Calculations on orthorhombic Al2GaInSb4 in P222 with WC yield a density of states within about 0.2 eV of the Fermi energy of 0.371 states/eV per atom.

Calculations on hexagonal Fe4C2AsSe in P-6m2 with HSE06 (remark: doubtful: it relaxed to a cell whose proportions differ from the given one's by over 8%) yield a density of states within about 0.2 eV of the Fermi energy of 0.334 states/eV per atom, a spin polarisation near the Fermi level of 24.61 % and a max. atomic spin moment ms of 3.168 μB.

Calculations on tetragonal NiSc5Mg4 in P4/mmm (ε_[001] = -1%, uniaxial) with r²SCAN yield a density of states within about 0.2 eV of the Fermi energy of 0.846 states/eV per atom, a strain energy of 0.319 meV per atom and a σ (uniaxial, tension positive) of -0.347 GPa.

With PBEsol, we obtain for Ta3Zr2Fe2 in C2/m (+1.2% biaxial strain in the (001) plane) a density of states within about 0.2 eV of the Fermi energy of 0.969 states/eV per atom, a strain energy of 2.515 meV per atom and a mean in-plane stress σ∥ (positive = tensile) of 1.730 GPa.

Calculations on cubic PbPd7 in Fm-3m with mBEEF yield a density of states within about 0.2 eV of the Fermi energy of 1.187 states/eV per atom.

Calculations on monoclinic Ni2Ru3Mo5 in Cm (at a pressure of 10 GPa) with r2SCAN+rVV10 yield a density of states within about 0.2 eV of the Fermi energy of 0.866 states/eV per atom.

With N12-SX, we obtain for cubic CdAg7 in Fm-3m (cell parameters taken from Ag7In) a density of states within about 0.2 eV of the Fermi energy of 0.247 states/eV per atom.

Calculations on tetragonal BiZrSc in I4/mmm (-4.5% (110) biaxial strain) with PBEsol yield a density of states within about 0.2 eV of the Fermi energy of 0.950 states/eV per atom, a strain energy of 62.67 meV per atom and a mean in-plane stress σ∥ (positive = tensile) of -10.34 GPa.

With HSE06+D3(BJ), we obtain for Bi3Se4 in R-3m (-3% biaxial strain in the (0001) plane) (remark: doubtful: the k-mesh, or the interpolation on it, may be too coarse) a density of states within about 0.2 eV of the Fermi energy of 0.292 states/eV per atom.

Calculations on hexagonal TiB2 in P6/mmm (cell parameters taken from CrB2) with LAK yield a density of states within about 0.2 eV of the Fermi energy of 0.121 states/eV per atom.

With HSE06, we obtain for monoclinic CuSb in P2_1/m (at a pressure of 4 GPa) a density of states within about 0.2 eV of the Fermi energy of 0.314 states/eV per atom and an average Fermi velocity of 11.84 10⁵ m/s.

Calculations on rhombohedral Mn2S3 in R-3c with r²SCAN yield a density of states within about 0.2 eV of the Fermi energy of 0.659 states/eV per atom and a max. atomic spin moment ms of 3.595 μB.

With AM05, we obtain for orthorhombic AlGaZn2La in Imm2 (at a pressure of 2 GPa) a density of states within about 0.2 eV of the Fermi energy of 0.288 states/eV per atom.

Calculations on trigonal Al3Co2 in P-3m1 (+2% (11-20) biaxial strain) with WC yield a density of states within about 0.2 eV of the Fermi energy of 0.810 states/eV per atom.

Calculations on tetragonal Al2CoCu in P4/mmm with HLE17 yield a density of states within about 0.2 eV of the Fermi energy of 0.497 states/eV per atom and an average Fermi velocity of 5.030 10⁵ m/s.

With HSE06, we obtain for monoclinic La4PTe2Se in P2/m a density of states within about 0.2 eV of the Fermi energy of 0.375 states/eV per atom, an isotropic shear modulus μ (Hill approximation) of 36.62 GPa, a polycrystalline Young's modulus (Hill) of 92.54 GPa, a Poisson's ratio from the Hill-averaged bulk and shear moduli of 0.264, a longitudinal acoustic velocity (polycrystalline average) of 4.279 km/s and a transverse acoustic velocity vT in polycrystalline form of 2.425 km/s.